Within r²SCAN+U, KPtCrF6 (F-43m) is found to have a formation enthalpy of -2.3 eV per atom.

Within DFT (r2SCAN), SnRuS (Pmn21) is found to have a shear elastic modulus of 86.6 GPa and a modulus of elasticity in tension of 214 GPa.

Within DFT (r2SCAN), Sr4Ta2O9 (P321) is found to have a V/N of 15 Å³ per atom.

Within r²SCAN+U, LiMn3O4 (Immm) (remark: the magnetic order is undecided) is found to have a largest atom-resolved magnetic moment of 4.07 μB, a magnetisation μ0M of 0.00 T, a magnitude of the spin polarization at the Fermi level of 0.0 % and a magnetic energy difference ΔE = E_other − EFM (lowest-energy other order) of -43 meV per magnetic atom.

Within r²SCAN+U, Pb2CoTeO6 (P21/c) is found to have a theoretical density of 8.95 g/cm3 and a signed distance to the hull of all other phases (positive above) of 27 meV atom⁻¹. In experiments on Pb2CoTeO6 (cubic, Fm-3m), the density is 8.994 g/cm³ (single crystal, X-ray density from cell).

Within hybrid DFT (HSE06), Lu2O3 (Pnma) is found to have a calculated electronic band gap of 5.7 eV. Experimentally, Lu2O3 (cubic, Ia-3) has a band gap of 5.8 eV.

Within r²SCAN+U, BaSrVO4 (I4mm) is found to have a calculated electronic band gap of 1.0 eV.

Within DFT (r2SCAN), TmNiIn (P-62m) (remark: 4f levels left out) is found to have a calculated electronic band gap of 0.0 eV.